Calculated properties

- (110) tetragonal Ag2ScY3 surface in P4/mmm, no. 123, film thickness 5.0 Å: mBEEF N(E) within ~0.2 eV of E_F 1.150 states/eV per atom
- trigonal HfSSe in P3m1, no. 156, neutral hafnium vacancy defect (site 5 of 5), pure-element reservoirs, 45-atom supercell: PET-MAD-S 1.6+D3(BJ) (machine-learned potential) E_f 7.7 eV
- monoclinic MnO2S2Sr2Zn in Cm, no. 8, mercury at the zinc position, 1 out of 4: DFT (r2SCAN) net spin magnetic moment per cell 0.000 Bohr magnetons, maximum local spin moment 3.913 Bohr magnetons
- Hf2TaMoSi2 in Pmc21: vdW-DF-cx (remark: doubtful: it includes the strain energy of another functional's geometry) formation energy from the elements -0.8 eV per atom
- tetragonal HfNi2Si2 in P4/nmm, no. 129: hybrid DFT (HSE06) (remark: doubtful: it includes the strain energy of another functional's geometry) formation energy from the elements -0.8 eV per atom
- Hf3Zr2Ti2N7 in C2/m: DFT (r2SCAN) formation energy from the elements -1.9 eV per atom
- monoclinic AgPd3Zn in C2/m, no. 12, neutral carbon interstitial, pure-element reservoirs, 30-atom supercell: r²SCAN+D3(BJ) E_f 2.0 eV
- orthorhombic As3MgRh4Sr2 in C222, no. 21, ruthenium at the rhodium position (site 2 of 3), 1 out of 12: DFT (r2SCAN) N(E) within ~0.4 eV of E_F 0.508 states/eV per atom
- tetragonal CrPt9Sc2 in P4/mmm, no. 123: DFT (r2SCAN) N(E) within ~0.4 eV of E_F 0.792 states/eV per atom, spin polarization ratio near the Fermi energy 26.29 %, maximum local spin moment 3.313 Bohr magnetons
- cubic AlTa3 in Pm-3n, no. 223, niobium at the tantalum position, 1 out of 24: r²SCAN+rVV10 N(E) within ~0.4 eV of E_F 1.124 states/eV per atom
- orthorhombic Ba3Bi2SSr in Immm, no. 71: DFT-PBEsol formation energy from the elements -1.2 eV per atom
- CaMgSc4O8 in R3m, neutral Sc vacancy (6-fold site), 28-atom cell: TASK net spin magnetic moment per cell 3 Bohr magnetons, maximum local spin moment 0.707 Bohr magnetons